{"formula": "Ta2MoTe6", "sg": "C2/m", "xc": "r²SCAN+rVV10", "permittivity at 633 nm (ε1)": 14, "permittivity at 633 nm (ε2)": 8.9}
{"formula": "Sc2PtAlS", "sg": "P4/nmm", "xc": "DFT-r2SCAN", "permittivity at 633 nm (ε1)": -2.8, "permittivity at 633 nm (ε2)": 10}
{"formula": "BaRh2Zn", "sg": "R3m", "xc": "DFT-r2SCAN", "permittivity at 633 nm (ε1)": -0.67, "permittivity at 633 nm (ε2)": 17}
{"formula": "ordered PdSn0.5Ge0.5", "sg": "Pmn2_1", "xc": "DFT-r2SCAN", "permittivity at 633 nm (ε1)": -1.1, "permittivity at 633 nm (ε2)": 26}